{"formula": "amorphous SiO2 with 4.1×10¹⁴ OH/cm²", "case": "reaction O-H* + HfCp2Cl2 → O-Hf(C5H5)2Cl* + HCl (HfCp2Cl2 = dichlorobis(cyclopentadienyl)hafnium) at a full inhibitor layer of (dimethylamino)trimethylsilane (bound by SiMe3(NMe2) + H* → SiC3H9* + C2H7N; 2.8 per nm²), less one molecule per cell,, surface cell area 1.45 nm², p = 10 Pa", "xc": "transition-state theory on optB88-vdW//r2SCAN+rVV10", "remark": "not checked against measurements; one patch of a glass that a learned potential made; the slab has a lower form; with estimated vibrations", "log10 of the site-normalized net reaction rate in s⁻¹ at 150 °C, with competing channels neglected": -7.1, "log10 of the site-normalized net reaction rate in s⁻¹ at 250 °C, with competing channels neglected": -5.9, "log10 of the site-normalized net reaction rate in s⁻¹ at 350 °C, with competing channels neglected": -5.2}